Calculated properties

Task: estimate the r2SCAN with HSE06 band edges result for Mg substituting for Ho (MgHo) in M-type HoTaO4 (remark: 4f levels left out).
Answer: transition level ε(+3/+2) measured from the VBM 0.23 eV, transition level ε(0/-1) measured from the VBM 0.87 eV and transition level ε(0/-1) measured down from the CBM 4.84 eV

Task: estimate the DFT-HSE06 result for a vacancy on the Mo sublattice (VMo) in MoN2 (P63/mmc).
Answer: transition level ε(-3/-4) measured from the VBM 1.36 eV and transition level ε(-3/-4) measured down from the CBM 0.22 eV

Q: What does r2SCAN+rVV10 give for 1L MoTe2 on an Al(110) electrode?
A: The shift of the vacuum level caused by the 2D overlayer is 0.018 eV.

Q: What does DFT-r2SCAN give for Cr3AlC (Pm-3m)?
A: The paramagnetic Curie temperature θ_p is 128 K.

Task: estimate the r2SCAN + SOC result for MnCo3Ge2 (P-3m1).
Answer: m_L(Mn) with spins along the c direction 0.016 μ_B and m_orb(Mn) for M ∥ a 0.015 μ_B

Task: estimate the DFT-r2SCAN result for CaCuN (P42/mmc).
Answer: electron polaron effective mass 0.25 m_0

Task: estimate the r2SCAN+rVV10 with HSE06 band edges result for Fm-3m PbSe(111) on Cmc21 Ag5SbS4(010) (remark: this method missed its lab check).
Answer: conduction band discontinuity ΔE_c (positive if higher in PbSe) 0.20 eV

Q: What does r2SCAN with HSE06 band edges give for the H interstitial (H_i) in Ba4Sn3O10 (I4/mmm) (at the chemical potential limit most favorable to the defect)?
A: The defect formation enthalpy with the Fermi energy at midgap is -0.14 eV.

Q: What does DFT-r2SCAN give for MgIr4Si6 (I-42m)?
A: The iridium electric field gradient (V_zz) is -5.08 ×10²¹ V/m² and the η of the EFG at Ir is 0.70.

Q: What does r2SCAN + SOC give for Ca2CoIr3 (R-3m)?
A: The m_L(Ir) with spins along the c direction is 0.020 μ_B.

Task: estimate the r2SCAN + SOC result for NbNiZn2 (I4/mmm).
Answer: magnetocrystalline anisotropy constant 0.19 MJ/m³ and E_MAE 0.065 meV per magnetic atom

Task: estimate the DFT-r2SCAN result for AgCO3 (C2/c) (calculated at 300 K).
Answer: κ_lat (b axis) 5.1 W/m-K and lattice thermal conductivity along the c axis 1.6 W/m-K

Q: What does DFT-r2SCAN give for a random alloy of Sn0.75Ir0.25O2 (P42/mnm)?
A: The mean absolute spin magnetic moment within Ir atomic spheres is 0.46 μ_B.

Q: What does DFT-r2SCAN give for Pd3PtGe (C2/m)?
A: The platinum electric field gradient (V_zz) is 10.5 ×10²¹ V/m² and the η of the EFG at Pt is 0.55.

Q: What does r2SCAN+rVV10 give for the 197Au Mössbauer spectrum of AuI (Cmme)?
A: The ΔE_Q(Au) is -2.79 mm/s, the gold electric field gradient (V_zz) is -26.3 ×10²¹ V/m² and the η of the EFG at Au is 0.10.

Q: What does r2SCAN shifted to the HSE06 gap give for BaRuV2O8 (C2/m)?
A: The refractive index at 589 nm for light polarized at 22° to b is 1.83, the refractive index (589 nm, 32° from c) is 2.23 and the index of refraction at 589 nm along a principal axis tilted 41° from a is 2.33.